Sc4SbS3 in P63/mmc
functional: PBEsol
DOS near E$_F$ (about ±0.4 eV): 0.493 states/eV per atom

TiCrIr6 in P-6m2, no. 187, neutral chromium on the iridium site (site 1 of 2), 24 atoms/cell
functional: optPBE-vdW
DOS near E$_F$ (about ±0.4 eV): 0.719 states/eV per atom
spin polarization near E$_F$: -4.96 %
total magnetic moment per cell: 1.538 Bohr magnetons
largest on-site spin moment: 1.900 Bohr magnetons

Mg-In-Ga compound Mg$_5$InGa$_2$ in No. 21
functional: r2SCAN+D3(BJ)
DOS near E$_F$ (about ±0.4 eV): 0.373 states/eV per atom

Pd-Al compound PdAl$_3$ in No. 62
functional: PBEsol
DOS near E$_F$ (about ±0.4 eV): 0.286 states/eV per atom

Ca-Mg-Zn-Al compound CaMgZn$_2$Al$_2$ in No. 164, Ag-for-Zn substitution (Ag$_{\mathrm{Zn}}$), 1 out of 12
functional: HSE06
DOS near E$_F$ (about ±0.4 eV): 0.327 states/eV per atom

barium yttrium boride (BaYB$_{12}$) in No. 225, neutral B vacancy (V$_{\mathrm{B}}$), 56-atom host supercell
functional: HSE06
DOS near E$_F$ (about ±0.4 eV): 0.079 states/eV per atom

Co-In compound CoIn$_6$ in No. 123
functional: r2SCAN
DOS near E$_F$ (about ±0.4 eV): 0.581 states/eV per atom

Y-Ag-Al compound YAgAl in No. 157
functional: HSE06
DOS near E$_F$ (about ±0.4 eV): 0.467 states/eV per atom

Ta-Nb-Fe compound Ta$_2$NbFe$_9$ in No. 166, neutral antisite Nb on the Fe sublattice (Nb$_{\mathrm{Fe}}$) (site 2 of 3), 36-atom host supercell
functional: r2SCAN
DOS near E$_F$ (about ±0.4 eV): 0.816 states/eV per atom
spin polarization near E$_F$: -0.08 %
total magnetic moment per cell: 50.69 Bohr magnetons
largest on-site spin moment: 2.521 Bohr magnetons

B2 WMo in Pm-3m
functional: r2SCAN
DOS near E$_F$ (about ±0.4 eV): 0.515 states/eV per atom

La-Rh-Sn compound La$_6$RhSn$_2$ in No. 157, neutral La vacancy (V$_{\mathrm{La}}$) (12-fold site), 27-atom host supercell
functional: optPBE-vdW
DOS near E$_F$ (about ±0.4 eV): 1.151 states/eV per atom

Sc-Ni-Sn compound Sc$_4$Ni$_3$Sn in No. 12
functional: PBEsol
DOS near E$_F$ (about ±0.4 eV): 0.701 states/eV per atom